DFT results

triclinic Sc2Bi3SbTe9 (P1, no. 1), neutral tellurium vacancy (site 6 of 9), 30-atom cell, from the pure elements; r²SCAN+D3(BJ); defect formation energy: 2.15 eV
hexagonal BaSi4O9 (P-6c2, no. 188), bromine replacing oxygen (2-fold site), 1 in 18; r²SCAN; net spin magnetisation per cell: 1 μ_B; highest spin moment of any atom: 0.101 μ_B
(010)-oriented monoclinic LaRhGe surface (C2/m, no. 12), 8.8 Å film; r²SCAN+SOC; electronic DOS in a window of about ±0.2 eV centered on the Fermi energy: 0.734 states/eV per atom
(110)-oriented tetragonal Y4ScS4 surface (I4/m, no. 87), 11.9 Å film; PBEsol; E_vac − EF: 2.80 eV
Pt2Cu5Ge (Pbam), neutral Ge vacancy, 32-atom cell, from the pure elements; r²SCAN (remark: doubtful); defect formation energy: 1.01 eV
(11-20)-oriented rhombohedral Fe2Co2Ni surface (R3m, no. 160), 4.9 Å film; AM05 (remark: doubtful: it includes the strain energy of another functional's geometry); specific surface energy: 3.15 J/m^2
orthorhombic Sr2CeO4 (Pbam, no. 55); HSE06; computed smallest direct gap: 4.386 eV
triclinic Ir3Cu4Al3 (P-1, no. 2); HSE06; electronic DOS in a window of about ±0.4 eV centered on the Fermi energy: 0.273 states/eV per atom
OsOCl2 (Immm), F substituting for O, 1 in 9; mBEEF (remark: doubtful); electronic DOS in a window of about ±0.4 eV centered on the Fermi energy: 0.251 states/eV per atom
triclinic NbS2F2 (P-1, no. 2), neutral niobium vacancy, 30-atom cell; PBEsol; net spin magnetisation per cell: 1 μ_B; highest spin moment of any atom: 0.469 μ_B
trigonal TeAsCl (P3m1, no. 156), 2D form, 1 layer; HISS; computed band gap Eg: 2.66 eV
Ti2Sn3SSe9 (P1), Bi substituting for Se (site 6 of 9), 1 in 18; rVV10; substitution energy E_sub: -0.10 eV
trigonal Cd3HgZn2S6 (P3m1, no. 156), gallium replacing cadmium (site 1 of 3), 1 in 12; PBEsol; substitution energy E_sub: 0.62 eV
HgZn2Te3 (Cc), (010) surface, 19.8 Å film; PBEsol; conduction band minimum below the vacuum level: 4.12 eV
HfZrCoSi2 (I-4m2); PBEsol (remark: doubtful: it relaxed to a cell whose proportions differ from the given one's by over 8%); polycrystalline longitudinal elastic wave velocity vl: 5.045 km s⁻¹; transverse wave speed cT in a polycrystalline solid: 2.210 km s⁻¹; Debye temperature from elastic constants: 293.6 K
trigonal Pt4SSe7 (P3m1, no. 156), bromine replacing selenium (site 1 of 7), 1 in 21; rVV10; electronic DOS in a window of about ±0.4 eV centered on the Fermi energy: 0.317 states/eV per atom
tetragonal La6SnBi (P4/mmm, no. 123), neutral lanthanum vacancy (next to 4 Bi and 8 La), 32-atom cell, from the pure elements; LDA (remark: doubtful: it includes the strain energy of another functional's geometry); defect formation energy: 1.35 eV
hexagonal Nb2CN (P6_3/mmc, no. 194), boron replacing carbon, 1 in 8; HSE06; electronic DOS in a window of about ±0.4 eV centered on the Fermi energy: 0.310 states/eV per atom
monoclinic Lu2ZnO4 (C2/m, no. 12), neutral native lutetium interstitial, 28-atom cell, from the pure elements; HSE06; defect formation energy: -0.49 eV
monoclinic Cd4Hg3S5Se2 (Cm, no. 8), chlorine replacing selenium (next to 3 Cd and 1 Hg), 1 in 6; PET-MAD-S 1.6 (machine-learned potential); substitution energy E_sub: -0.62 eV
monoclinic Pd3AuTe8 (C2/m, no. 12), neutral palladium vacancy (site 2 of 2), 36-atom cell, from the pure elements; HSE06 (remark: doubtful: it includes the strain energy of another functional's geometry); defect formation energy: 1.68 eV
(100)-oriented monoclinic SrCu3Ge2 surface (C2/m, no. 12), 14.2 Å film; r²SCAN+D3(BJ)+SOC; E_vac − EF: 3.62 eV
trigonal HfSnPtS6 (P3m1, no. 156), neutral sulfur vacancy (site 1 of 6), 36-atom cell, from the pure elements; PET-MAD-S 1.6+D3(BJ) (machine-learned potential); defect formation energy: 2.85 eV
orthorhombic TaRuNiCu (Pmmm, no. 47); r²SCAN; electronic DOS in a window of about ±0.4 eV centered on the Fermi energy: 0.341 states/eV per atom